{"compound": "Ga4N2AsSb", "space_group": "P3m1", "method": "GGA-PBEsol", "mean density of states in a window of roughly ±0.2 eV centred on E_F [states/eV per atom]": 0.229}
{"compound": "In5Al2As5P2", "space_group": "No. 160", "method": "PBEsol0", "theoretical VBM–CBM gap [eV]": 1.60}
{"compound": "Mg4BiAsN6", "space_group": "No. 8", "method": "TASK", "conduction-band effective mass [mₑ]": 0.42}
{"compound": "Ti3NiRh2", "space_group": "No. 123", "method": "r²SCAN", "enthalpy of formation [eV per atom]": -0.65}
{"compound": "In2TeSeH2", "space_group": "No. 187", "method": "r²SCAN", "mean density of states in a window of roughly ±0.2 eV centred on E_F [states/eV per atom]": 0.340}
{"compound": "InAl3N3P", "space_group": "No. 38", "system": "at the lattice parameters of GaAl3N3P", "method": "r²SCAN", "mean density of states in a window of roughly ±0.2 eV centred on E_F [states/eV per atom]": 0.070}
{"compound": "BaSiF6", "space_group": "R-3m", "method": "r²SCAN", "density [g/cm^3]": 4.443, "mean NN distance [angstrom]": 1.832, "unit-cell parameter a [angstrom]": 7.199, "lattice constant c [angstrom]": 6.980, "avg. NN distance at the Si site (6 neighbors) [angstrom]": 1.695, "measured": "density = 4.279 g/cm³, a = 7.185, c = 7.01 Å"}
{"compound": "CuAgS4O10", "space_group": "No. 2", "system": "at the lattice parameters of CuAgSe4O10", "method": "HISS", "theoretical VBM–CBM gap [eV]": 1.61}